Simulation summary

Calculations on the band of the Mo-F stretch of F bonded to Mo (mixed with the Al-O stretch of OH bonded to two Al; the lower in wavenumber of 2 such; one mode per cell) at the reacting site before the step O-H* + O-MoF5* → (O)2MoF4* + HF (earlier: MoF6 binds at O-H and loses F as HF) on OH-terminated α-Al2O3(0001) with 15.3 bridging OH nm⁻² (slab model with a cell area of 1.4 nm²) with rev-vdW-DF2 (remark: such values missed their lab check in r2SCAN+rVV10; less sure, as it couples to atoms that were held) yield a harmonic frequency of 557 cm^-1.
Calculations on the band of the C-H stretch of CH3 bonded to N (the highest in wavenumber of 3 such; 2 modes per cell) at the reacting site after the step SiMe3* → SiMe2* + Me* (earlier: SiMe3(NMe2) dissociates at its bond to NMe2) on Ru(0001) (clean) (slab model with a cell area of 1.0 nm²) with rev-vdW-DF2 (remark: such values missed their lab check in r2SCAN+rVV10; the product may have lower forms) yield an ω_harm (intensity-weighted mean) of 2887 cm^-1.
With r2SCAN+rVV10, we obtain for the band of the bend of OH bonded to Si (mixed with the Si-O stretch of OH bonded to Si; motion of the slab's own bonds; the lower in wavenumber of 2 such; one mode per cell) at the reacting site before the step O-SiMe3* + Si2Cl6 → O-Si(SiCl3)Cl2* + SiMe3Cl (earlier: SiMe3(NMe2) binds at O-H and loses NMe2 as HNMe2; SiCl3 = trichlorosilyl) on OH-terminated α-cristobalite SiO2(101) with 4.9 single Si-OH groups per nm² (slab model with a cell area of 1.6 nm²) (remark: such values missed their lab check in r2SCAN+rVV10) a harmonic frequency of 885 cm^-1.
With DFT-r2SCAN, we obtain for a pair made of a phosphorus substitutional on nitrogen and a calcium substitutional on gallium (PN–CaGa) in wurtzite GaN (charge 0, C3v symmetry, local vibrational mode: the 2nd highest of 2, mainly a stretch of Ca-P, in a phonon gap) (remark: its lab check passed, but had no case like this) a harmonic vibrational frequency of 378 cm^-1 and a harmonic wavenumber (⁴⁴Ca in place of ⁴⁰Ca at a Ca 2.59 Å from the defect's P) of 375 cm-1.
Calculations on the band of the O-H stretch of OH bonded to Ga (one mode per cell) at the reacting site before the step O-H* + AlMe3 → O-AlMe2* + CH4 on amorphous InGaZnO4 surface carrying 6.9 × 10¹⁴ OH/cm² (slab model with a cell area of 1.2 nm²) with DFT-PBEsol (remark: such values missed their lab check in r2SCAN+rVV10; one small patch, and a learned potential made the glass) yield a harmonic frequency of 3717 cm^-1.
With r2SCAN+rVV10, we obtain for a gain peak (mostly the C-H stretch of CH bonded to two C and Ru) in the infrared difference spectrum (after less before, reacting groups only, field normal to the surface, 20 cm-1 line width) of the step N-H* + RuCp2 → N-Ru(C5H5)* + CpH on β-Si3N4(0001) (NH2: 6.0 nm⁻², NH: 6.0 nm⁻²) (slab model with a cell area of 1.5 nm²) (remark: such values missed their lab check in r2SCAN+rVV10; the product may have lower forms) a harmonic frequency of 3211 cm^-1.
Calculations on a pair made of a silicon substitutional on gallium and a cadmium substitutional on gallium (SiGa–CdGa) in zinc-blende GaP in F-43m (charge 0, Cs symmetry, local vibrational mode: the 2nd highest of 3) with RPBE at r2SCAN's lattice yield a harmonic wavenumber for a supercell of 64 lattice sites with single-k-point sampling of 458 cm^-1.
With PBEsol at r2SCAN's lattice, we obtain for Si on C's site next to vanadium (V, which isn't a vacancy) on Si's site in 4H-SiC in P63mc (4H polytype, charge +3, Cs symmetry, local vibrational mode: the highest of 4, mainly a stretch of C-Si) (remark: may lie within the host's longitudinal optical band) a harmonic vibrational frequency of 968 cm^-1.
Calculations on the band of the Si-H stretch of SiH2 bonded to three Ir (the higher in wavenumber of 2 such; one mode per cell) at the reacting site before the step SiH3* → SiH2* + H* (earlier: SiH4 dissociates at its bond to H) on Ir(111) (clean) (slab model with a cell area of 1.0 nm²) with rev-vdW-DF2 (remark: such values missed their lab check in r2SCAN+rVV10; one H had left the Si atom beforehand, which the equation doesn't show) yield a harmonic frequency of 2104 cm^-1.
With rev-vdW-DF2, we obtain for the band of the bend of OH bonded to Si (4 modes per cell) at the reacting site after the step O-H* + SiMe3(NMe2) → O-SiMe3* + HNMe2 on Si(111), with one OH on each top Si atom (1.2 nm² cell) (remark: an idealized termination; the product may have lower forms) an ω_harm (intensity-weighted mean) of 915 cm^-1.
With RPBE at r2SCAN's lattice, we obtain for a phosphorus substitutional on gallium (PGa) in ZB GaAs (charge +2, Td symmetry, local vibrational mode: the only one, 3-fold degenerate) a harmonic wavenumber for a supercell of 64 lattice sites with single-k-point sampling of 342 cm^-1.
With rev-vdW-DF2, we obtain for the band of the bend of CH bonded to two C and two Mo (mixed with the C-C stretch of C bonded to three C and Mo; one mode per cell) at the reacting site after the step Pt(MeCp)Me3 → Pt(MeCp)Me2* + Me* on Mo(110) (clean) (slab model with a cell area of 1.1 nm²) (remark: such values missed their lab check in r2SCAN+rVV10; other bonds also changed, which the equation doesn't show; the product may have lower forms) a harmonic frequency of 748 cm^-1.